r²SCAN+rVV10 predicts that the W/o-Hf0.5Zr0.5O2/W stack in short circuit ((001)-oriented Pca2_1 film, (110)-oriented metal) (8 cation planes thick, ordered alloy, bcc W strained to fit the film, abrupt single-domain model, polarization counted from cubic fluorite, with 1/2 H added for each outermost cation at its top interface, polarized toward the top interface) (remark: not checked against measurements) has a shift in the top-electrode electron injection barrier, referenced to the stoichiometric interface of -0.18 eV. r²SCAN with a full core hole gives an O atom (of a hydroxyl; neighbours Ga at 2.01 Å (which has 5 O), In at 2.18 Å (6 O), In at 2.38 Å (6 O); H at 0.972 Å; 0.97 Å from the defect) at interstitial H (charge +1; as a hydroxyl; nearest metals Ga at 2.5 Å, In at 2.6 Å, In at 2.8 Å, In at 2.8 Å and In at 3.1 Å) in a-In–Ga–Zn–O with cation ratio In:Ga:Zn = 2:3:1 (1 eV broadening, energy scale calibrated to ZnO's measured peak) (remark: not checked against measurements; a learned potential made the glass) an O K-edge σ_abs at peak 1 of 2 of 1.60 Mb and a σ_abs at O K-edge peak 2 of 2 of 0.93 Mb. r²SCAN molecular dynamics gives the recoil ejection of AlF2 from the surface of fluorinated α-Al2O3(0001), with 15.3 bridging F per nm², then modified (O replaced by 2 F: 1.5 per nm²) (kick along the outward normal to the group AlF2 as a whole, which has 3 Al-F bonds to the surface and whose Al lies 1.10 Å below the highest atom, 1.37 nm² cell at 0 K, one trajectory after a recoil of 11.42 eV) a restoring force on AlF2 at 9.11 fs of 4.26 eV/Å, a restoring force on AlF2 at 19.09 fs of 4.33 eV/Å, a restoring force on AlF2 at 30.23 fs of 3.48 eV/Å, a restoring force on AlF2 at 43.05 fs of 2.63 eV/Å, a restoring force on AlF2 at 57.64 fs of 1.90 eV/Å and a restoring force on AlF2 at 76.83 fs of 1.12 eV/Å. HISS predicts that a Si dangling bond (backed by two N and one O) near the interface of Si2N2O on Si(001) (3.4 Å into the amorphous Si2N2O from interface 2, total charge 0, reaction: Si• + HF → Si-F + H) (remark: one path at one site in one model; the released atom ends up bonded, not free; an end point may not be fully relaxed; the path dips below its start; the reactants have a lower arrangement; not checked against measurements) has a relative energy of the initial state (zero: separated neutral dangling bond and HF gas molecule) of 0.30 eV. LAK on r²SCAN geometries predicts that an O atom (bonded to 1 Ga and 2 Zn; 1.75 Å from the defect) at an O vacancy holding two H (charge +2; as one H on metal and a hydroxyl; the missing O was bonded to 2 Ga and 1 Zn; nearest metals Ga at 1.7 Å, Zn at 2.1 Å, Ga at 2.9 Å, Ga at 3.1 Å and Zn at 3.3 Å) in a-In–Ga–Zn–O with cation ratio In:Ga:Zn = 1:2:1 (remark: such values missed their lab check; a learned potential made the glass; includes a lasting rearrangement of the glass; the sign means little, as η is near 1) has a ¹⁷O quadrupolar coupling constant C_Q of -3.39 MHz. r²SCAN+rVV10 gives a C atom (in C5H7NiO2; bonded to 3 H and C; one of 2 alike) of the adsorbed product of the step O-H* + Ni(acac)2 → O-Ni(acac)* + Hacac on α-cristobalite SiO2(101) surface with 4.9 single silanol groups per nm² (coverage 0.61 per nm²) (remark: the product may have lower forms) a d(C–H) of 1.09 Å, a C–C bond length of 1.50 Å and a vertical distance above the highest heavy atom of the adsorbate-free surface of 1.9 Å. DFT-HSE06 predicts that diffusion of La-site Ca via La vacancies in hexagonal lanthanum sesquioxide (path: the lowest for long-range travel within one plane, charge -4) (remark: the pair may not be bound; a rival form or path lies close; not checked against measurements) has a migration volume ΔVm = ∂Em/∂P of 10.6 Å^3, a slope of migration energy vs. tensile biaxial strain in the (001) plane of -89 meV/%, a lowest (signed) strain coefficient of the migration energy among orientations, under uniaxial tension along [100] of -116 meV/% and a max. dE_m/dε over orientations (uniaxial stress ∥ [100], tensile ε > 0) of 149 meV/%. RPBE on rescaled r²SCAN geometries predicts that the Pt_Ni + H_i defect complex in nickel monosilicide (space group No. 62) (MnP type structure, 96-site supercell, 3.73 Å apart, sharing no host neighbours, H beside 3 Ni and 2 Si) (remark: not checked against measurements) has an Eb (positive if bound) of 0.003 eV.